- protonolysis reaction NbF$_{5}$(g) + H$_{2}$O$_{2}$(g) → Nb(OOH)F$_{4}$(g) + HF(g): ωB97M-V//ωB97X-D3(BJ) (remark: this method missed its lab check on activation energies) activation enthalpy ΔH‡ at 298 K for the singlet pathway from isolated reactants 18.4 kJ mol⁻¹
- gas-phase reaction SiMe2(OMe)2 + H2O → SiMe(OH)(OMe)2 + CH4: ωB97M-V//PBE0-D3(BJ) in PySCF (remark: not checked against measurements; the barrier from the reactants' complex may be much higher) enthalpy of activation at 298 K (one step, relative to separated reactants) 170.6 kJ mol⁻¹
- the gas-phase reaction Zn(OEt)2 → ZnH(OEt) + MeCHO: r2SCAN-D4//PBE0-D3(BJ) (remark: not checked against measurements) ΔH‡ (298 K), one step 131.2 kJ mol⁻¹
- the gas-phase reaction InH2Br → InH + HBr: r2SCAN-D4//PBE0-D3(BJ) (remark: not checked against measurements) ΔH‡ (298 K), one step 156.2 kJ mol⁻¹